Calculated properties

| Compound | Symmetry | Case | Method | Remark | Result |
|---|---|---|---|---|---|
| tetragonal Mg₅Au₄Ge | No. 123 | (101) surface, 9.5 Å film | DFT-HSE06 | - | work function Φ 3.75 eV |
| tetragonal ZrRuPdGa | No. 119 | (100) surface, 8.4 Å film | DFT-r2SCAN | - | E_surf 1.93 J/m² |
| V2Nb3Ta2C7 | R3m | - | DFT-PBEsol | - | C33 543.6 GPa; C44 248.2 GPa; Poisson's ratio νH in the Hill approximation 0.229 |
| trigonal MgZn₅Se₂Te₄ | No. 156 | Mg_Se[0] center (site 2 of 2), 36-atom cell, from the pure elements | DFT-r2SCAN | - | formation energy 4.61 eV |
| tetragonal ordered CoGa₀.₈Al₀.₂ | No. 123 | (101) surface, 8.3 Å film | DFT-r2SCAN | doubtful: the cell isn't fully relaxed | DOS within ~0.2 eV of EF 0.419 states/eV per atom; spin polarization near EF 10.81 %; maximum atom-resolved spin moment 1.885 μ_B |
| tetragonal Mg₃TiRh₄ | No. 123 | - | optB88-vdW | - | calculated energy gap 0.00 eV |
| tetragonal W₂Mo | No. 139 | (001) surface, 9.4 Å film | PBEsol+DMFT | - | maximum dynamically screened moment of a d shell in the paramagnetic state 0.040 μ_B; instantaneous d-shell moment (maximum over sites) 1.699 μ_B; effective mass enhancement 1.012 |
| rhombohedral Mg₂ZnWO₆ | No. 146 | - | r2SCAN+D3(BJ)-ATM | - | calculated largest eigenvalue gap in the neighborhood of the Fermi level 3.390 eV; calculated electronic gap between occupied and empty levels 3.390 eV |